harmonic transition-state theory on RPBE//rev-vdW-DF2 gives the reaction Ir(cod)(Cp)* → Ir(Cp)* + cod* on Ir(211) precovered with 5.5 H per nm² (1.82 nm² cell, cod: 1,5-cyclooctadiene) (remark: an adsorbate's ring lies on the surface, and has nearly left its metal; the barrier may be far too high, as the path may not begin at the reactant's lowest pose; DFT didn't follow the whole path; may be too fast, as any rise to the separated fragments isn't counted; the reactant is unbound in this method, so this means little) a log10(k1/s⁻¹), forward step, T = 200 °C of 13.0, a log10(k1/s⁻¹), forward step, T = 300 °C of 13.1 and a log10(k1/s⁻¹), forward step, T = 400 °C of 13.1. harmonic transition-state theory on r2SCAN+rVV10//rev-vdW-DF2 predicts that SiCl2F2* → SiCl2F* + F* on Co/Si-terminated CoSi2(110) (remark: the same calculation in rev-vdW-DF2 missed its lab check on barriers; DFT didn't follow the whole path) has a log10(k1/s⁻¹), forward step, T = 200 °C of 3.0, a log10(k1/s⁻¹), forward step, T = 300 °C of 4.5, a log10(k1/s⁻¹), forward step, T = 400 °C of 5.6, a common logarithm of the rate constant of the back reaction in s⁻¹ per site, at 300 °C and unit coverages of -0.6 and a log10 of the reactive sticking probability at 300 °C of -8.2. harmonic transition-state theory on RPBE//rev-vdW-DF2 gives CH3C(O)CHC(CH2)O* → CH2C(O)CHC(CH2)O* + H* on Al/Ru-terminated RuAl(110) a log10(k1/s⁻¹), forward step, T = 200 °C of 9.2, a log10(k1/s⁻¹), forward step, T = 300 °C of 9.8, a log10(k1/s⁻¹), forward step, T = 400 °C of 10.2 and a common logarithm of the rate constant of the back reaction in s⁻¹ per site, at 300 °C and unit coverages of 9.2. harmonic transition-state theory on r2SCAN+rVV10//rev-vdW-DF2 gives the surface step CoCl2* + H* → CoCl* + HCl* on the Co/Si-terminated CoSi(100) surface at a preadsorbed H coverage of 15.4 nm⁻² (A = 1.17 nm²) (remark: the same calculation in rev-vdW-DF2 missed its lab check on clean surfaces' barriers; the energy of spin polarization is rev-vdW-DF2's; no saddle, and the path may rise further; the slab's lower magnetic state isn't used) a log₁₀(k1/s⁻¹), forward step, per site with θ = 1 for each adsorbed reactant, T = 200 °C of -4.2, a log₁₀(k1/s⁻¹), forward step, per site with θ = 1 for each adsorbed reactant, T = 300 °C of -1.0 and a log₁₀(k1/s⁻¹), forward step, per site with θ = 1 for each adsorbed reactant, T = 400 °C of 1.2. harmonic transition-state theory on optB88-vdW//rev-vdW-DF2 predicts that the reaction Ti(N(CH3)2)2Cl2* → Ti(N(CH3)2)2Cl* + Cl* on Al-terminated Al3Ti(110) precovered with 8.6 Cl per nm² (1.4 nm² cell) (remark: the same calculation in rev-vdW-DF2 missed its lab check on clean surfaces' barriers; the surface itself rearranges; the layer rearranges into a higher form than its reference, and a lower one may exist; may include a further rebuilding of the surface; the layer is metastable; only an estimate, as no saddle converged; may be too fast, as any rise to the separated fragments isn't counted) has a log10(k1/s⁻¹), forward step, T = 200 °C of -6.0, a log10(k1/s⁻¹), forward step, T = 300 °C of -2.8, a log10(k1/s⁻¹), forward step, T = 400 °C of -0.6 and a log10 of the reactive sticking coefficient at 300 °C, neglecting site blocking by the layer of -13.5. harmonic transition-state theory on optB88-vdW//rev-vdW-DF2 gives the reaction Cu(P(CH3)3)(acac)* → Cu(CH3C(O)CHC(CH2)O)(P(CH3)3)* + H* on Al/Cu-terminated η2-CuAl(001) (axes b < c < a) (acac: acetylacetonate) (remark: the same calculation in rev-vdW-DF2 missed its lab check on barriers) a log10(k1/s⁻¹), forward step, T = 200 °C of 7.0, a log10(k1/s⁻¹), forward step, T = 300 °C of 7.8, a log10(k1/s⁻¹), forward step, T = 400 °C of 8.4 and a log10 of the reactive sticking probability at 300 °C of 0.0. harmonic transition-state theory on RPBE//rev-vdW-DF2 gives the reaction Al(CH3)3* → Al(CH3)2* + CH3* on Al/Rh-terminated RhAl(110) precovered with 5.9 Cl per nm² (1.01 nm² cell) (remark: the layer rearranges into a higher form than its reference, and a lower one may exist; the reactant is unbound in this method, so this means little) a log10(k1/s⁻¹), forward step, T = 200 °C of 12.8, a log10(k1/s⁻¹), forward step, T = 300 °C of 12.9 and a log10(k1/s⁻¹), forward step, T = 400 °C of 13.0. harmonic transition-state theory on RPBE//rev-vdW-DF2 predicts that the reaction Rh(CH2CHCHCH2)(Cp)* + O* → Rh(Cp)* + CH2CHCHCH2O* on Rh(211) precovered with 7.9 O per nm² (A = 1.78 nm²) (remark: the layer rearranges into a higher form than its reference, and a lower one may exist; may be too fast, as any rise to the separated fragments isn't counted) has a log₁₀(k1/s⁻¹), forward step, per site with θ = 1 for each adsorbed reactant, T = 200 °C of -4.7, a log₁₀(k1/s⁻¹), forward step, per site with θ = 1 for each adsorbed reactant, T = 300 °C of -1.3 and a log₁₀(k1/s⁻¹), forward step, per site with θ = 1 for each adsorbed reactant, T = 400 °C of 1.0. harmonic transition-state theory on optB88-vdW//rev-vdW-DF2 predicts that the reaction MoH(Cp)* → MoH* + (Cp)* on Mo(110) (remark: the same calculation in rev-vdW-DF2 missed its lab check on barriers; an adsorbate's ring lies on the surface, and has nearly left its metal) has a log10(k1/s⁻¹), forward step, T = 200 °C of 8.9, a log10(k1/s⁻¹), forward step, T = 300 °C of 9.6 and a log10(k1/s⁻¹), forward step, T = 400 °C of 10.1. harmonic transition-state theory on r2SCAN+rVV10//rev-vdW-DF2 predicts that the reaction Ni(CH2CHCH2)(Cp)* → Ni(cyclo[CCHCHCHCH])(CH2CHCH2)* + H* on Ni/Si-terminated NiSi(111) precovered with 2.6 N(CH3)2 per nm² (A = 1.16 nm²) (remark: the same calculation in rev-vdW-DF2 missed its lab check on clean surfaces' barriers; the layer rearranges into a higher form than its reference, and a lower one may exist; the barrier may be too high, as the path starts above the reactants' lowest state; may be too fast, as any rise to the separated fragments isn't counted) has a log10(k1/s⁻¹), forward step, T = 200 °C of 2.5, a log10(k1/s⁻¹), forward step, T = 300 °C of 4.2 and a log10(k1/s⁻¹), forward step, T = 400 °C of 5.5. harmonic transition-state theory on rev-vdW-DF2 predicts that the reaction Ti(N(CH3)2)2Cl2* + SiH3* → Ti(N(CH3)2)2Cl* + SiH3Cl* on Si-terminated C49-TiSi2(021) (axes a < c < b) (remark: this method missed its lab check on barriers) has a log₁₀(k1/s⁻¹), forward step, per site with θ = 1 for each adsorbed reactant, T = 200 °C of 1.5, a log₁₀(k1/s⁻¹), forward step, per site with θ = 1 for each adsorbed reactant, T = 300 °C of 3.5, a log₁₀(k1/s⁻¹), forward step, per site with θ = 1 for each adsorbed reactant, T = 400 °C of 4.8 and a common logarithm of the rate constant of the back reaction in s⁻¹ per site, at 300 °C and unit coverages of 10.7. harmonic transition-state theory on RPBE//rev-vdW-DF2 predicts that the reaction Mo(PF3)* → Mo* + PF3* on Mo/Si-terminated tetragonal MoSi2(110) (remark: a ligand is bound by another atom than usual; the saddle has no imaginary mode on a rigid slab) has a log10(k1/s⁻¹), forward step, T = 200 °C of 11.8, a log10(k1/s⁻¹), forward step, T = 300 °C of 11.9 and a log10(k1/s⁻¹), forward step, T = 400 °C of 12.0. harmonic transition-state theory on RPBE//rev-vdW-DF2 gives the reaction Sc(Me-amd)2* → Sc(CH3NC(CH3)NCH2)(Me-amd)* + H* on Sc/Si-terminated ScSi(010) (axes c < a < b) (Me-amd: N,N'-dimethylacetamidinate) a log10(k1/s⁻¹), forward step, T = 200 °C of 2.9, a log10(k1/s⁻¹), forward step, T = 300 °C of 4.5, a log10(k1/s⁻¹), forward step, T = 400 °C of 5.8 and a common logarithm of the rate constant of the back reaction in s⁻¹ per site, at 300 °C and unit coverages of 4.0. harmonic transition-state theory on rev-vdW-DF2 predicts that the reaction Ru(dmpd)2* + H* → Ru(dmpd)* + Hdmpd* on Ru(0001) (Hdmpd: 2,4-dimethyl-1,3-pentadiene, dmpd: 2,4-dimethylpentadienyl) (remark: this method missed its lab check on barriers; the path may rise further; the barrier may be far too high, as the path may not begin at the reactant's lowest pose; only an estimate, as no saddle converged) has a log₁₀(k1/s⁻¹), forward step, per site with θ = 1 for each adsorbed reactant, T = 200 °C of 6.2, a log₁₀(k1/s⁻¹), forward step, per site with θ = 1 for each adsorbed reactant, T = 300 °C of 7.2, a log₁₀(k1/s⁻¹), forward step, per site with θ = 1 for each adsorbed reactant, T = 400 °C of 7.9 and a common logarithm of the rate constant of the back reaction in s⁻¹ per site, at 300 °C and unit coverages of -13.9. harmonic transition-state theory on optB88-vdW//rev-vdW-DF2 gives the reaction WOCl4* + Si* → WOCl3* + SiCl* on Si-terminated tetragonal WSi2(112) precovered with 12.1 O per nm² (A = 1.24 nm²) (remark: the same calculation in rev-vdW-DF2 missed its lab check on clean surfaces' barriers; the surface itself rearranges; it may split as it lands; the layer rearranges into a higher form than its reference, and a lower one may exist; the barrier may be far too high, as the path may not begin at the reactant's lowest pose; may include a further rebuilding of the surface; a lower path may have been missed) a log₁₀(k1/s⁻¹), forward step, per site with θ = 1 for each adsorbed reactant, T = 200 °C of -41.5, a log₁₀(k1/s⁻¹), forward step, per site with θ = 1 for each adsorbed reactant, T = 300 °C of -32.1 and a log₁₀(k1/s⁻¹), forward step, per site with θ = 1 for each adsorbed reactant, T = 400 °C of -25.5. harmonic transition-state theory on RPBE//rev-vdW-DF2 gives CHCHCHCHCHC(ads) → CHCCHCHCHC(ads) + H(ads) on the Pt(111) surface a log10(k1/s⁻¹), forward step, T = 200 °C of 8.9, a log10(k1/s⁻¹), forward step, T = 300 °C of 9.8, a log10(k1/s⁻¹), forward step, T = 400 °C of 10.5 and a common logarithm of the rate constant of the back reaction in s⁻¹ per site, at 300 °C and unit coverages of 3.9. harmonic transition-state theory on r2SCAN+rVV10//rev-vdW-DF2 predicts that H atom transfer from adsorbed CH3CHC to the Si-terminated Mo5Si3(110) surface, leaving CH2CHC* (remark: the same calculation in rev-vdW-DF2 missed its lab check on barriers) has a log10(k1/s⁻¹), forward step, T = 200 °C of 1.3, a log10(k1/s⁻¹), forward step, T = 300 °C of 3.3, a log10(k1/s⁻¹), forward step, T = 400 °C of 4.8 and a common logarithm of the rate constant of the back reaction in s⁻¹ per site, at 300 °C and unit coverages of 2.8. harmonic transition-state theory on RPBE//rev-vdW-DF2 gives the step ZrF4* + AlI3* → AlFI3* + ZrF3* on ZrAl3(110) (D0_23 structure, Al-terminated) (remark: close to its periodic image, so may depend on the cell's size; further bonds break past the saddle) a log₁₀(k1/s⁻¹), forward step, per site with θ = 1 for each adsorbed reactant, T = 200 °C of -0.4, a log₁₀(k1/s⁻¹), forward step, per site with θ = 1 for each adsorbed reactant, T = 300 °C of 2.0, a log₁₀(k1/s⁻¹), forward step, per site with θ = 1 for each adsorbed reactant, T = 400 °C of 3.7 and a common logarithm of the rate constant of the back reaction in s⁻¹ per site, at 300 °C and unit coverages of 10.5. harmonic transition-state theory on RPBE//rev-vdW-DF2 gives the reaction Pt(CH2CHCH2)2* → Pt(CH2CHCH2)* + CH2CHCH2* on Si-terminated PtSi(011) (axes b < a < c) precovered with 2.5 H per nm² (A = 1.58 nm²) (remark: the saddle is mainly another motion than the bond's breaking; may be too fast, as any rise to the separated fragments isn't counted) a log10(k1/s⁻¹), forward step, T = 200 °C of 11.2, a log10(k1/s⁻¹), forward step, T = 300 °C of 11.6, a log10(k1/s⁻¹), forward step, T = 400 °C of 12.0 and a log10 of the reactive sticking coefficient at 300 °C, neglecting site blocking by the layer of 0.0. harmonic transition-state theory on rev-vdW-DF2 gives the elementary step AlH(CH3)2I* → AlH(CH3)2* + I* on the Al/Cu-terminated θ-CuAl2(101) surface (remark: this method missed its lab check on barriers; a bond is so stretched that an adsorbate may be little more than its pieces; the barrier may be far too high, as the path may not begin at the reactant's lowest pose) a log10(k1/s⁻¹), forward step, T = 200 °C of 8.8, a log10(k1/s⁻¹), forward step, T = 300 °C of 9.5 and a log10(k1/s⁻¹), forward step, T = 400 °C of 10.0. harmonic transition-state theory on r2SCAN+rVV10//rev-vdW-DF2 gives the reaction Ni(tmeda)(CH3)Cl* → Ni(tmeda)Cl* + CH3* on Al-terminated NiAl(100) (tmeda: tetramethylethylenediamine) (remark: the same calculation in rev-vdW-DF2 missed its lab check on barriers; a bond is so stretched that an adsorbate may be little more than its pieces; the saddle has no imaginary mode on a rigid slab) a log10(k1/s⁻¹), forward step, T = 200 °C of 8.7, a log10(k1/s⁻¹), forward step, T = 300 °C of 9.4 and a log10(k1/s⁻¹), forward step, T = 400 °C of 9.8. harmonic transition-state theory on r2SCAN+rVV10//rev-vdW-DF2 predicts that Ta(NH2)Br5* decomposition to TaBr5* and NH2* over the N-terminated (10-11) facet of epsilon-TaN (remark: the same calculation in rev-vdW-DF2 missed its lab check on barriers; the path may rise further; only an estimate, as no saddle converged; a reactant or product has no intact minimum; further bonds break past the saddle) has a log10(k1/s⁻¹), forward step, T = 200 °C of 5.9, a log10(k1/s⁻¹), forward step, T = 300 °C of 7.0 and a log10(k1/s⁻¹), forward step, T = 400 °C of 7.7. harmonic transition-state theory on r2SCAN+rVV10//rev-vdW-DF2 gives H2O2(ads) → OOH(ads) + H(ads) on the Co(0001) surface (remark: the same calculation in rev-vdW-DF2 missed its lab check on barriers; only an estimate, as no saddle converged; a reactant or product has no intact minimum; further bonds break past the saddle) a log10(k1/s⁻¹), forward step, T = 200 °C of 6.0, a log10(k1/s⁻¹), forward step, T = 300 °C of 7.3, a log10(k1/s⁻¹), forward step, T = 400 °C of 8.1 and a log10 of the reactive sticking probability at 300 °C of -2.4. harmonic transition-state theory on optB88-vdW//rev-vdW-DF2 gives Ti(N(CH3)2)2(NH3)Cl2* → Ti(N(CH3)2)2(NH2)Cl2* + H* on the TiN (100) surface with an N/Ti termination (remark: the same calculation in rev-vdW-DF2 missed its lab check on barriers) a log10(k1/s⁻¹), forward step, T = 200 °C of -1.3, a log10(k1/s⁻¹), forward step, T = 300 °C of 1.1, a log10(k1/s⁻¹), forward step, T = 400 °C of 2.7 and a common logarithm of the rate constant of the back reaction in s⁻¹ per site, at 300 °C and unit coverages of 3.4. harmonic transition-state theory on optB88-vdW//rev-vdW-DF2 predicts that cyclo[C(CH3)(SiI3)CHCHCHCH]* → cyclo[C(CH3)(SiI2)CHCHCHCH]* + I* on the Si-terminated HfSi(210) surface (b < c < a setting) (remark: the same calculation in rev-vdW-DF2 missed its lab check on barriers; an adsorbate has partly split; the barrier may be too low, as DFT didn't follow the whole path; it probably has a faster way to split) has a log10(k1/s⁻¹), forward step, T = 200 °C of 12.5, a log10(k1/s⁻¹), forward step, T = 300 °C of 12.4 and a log10(k1/s⁻¹), forward step, T = 400 °C of 12.4.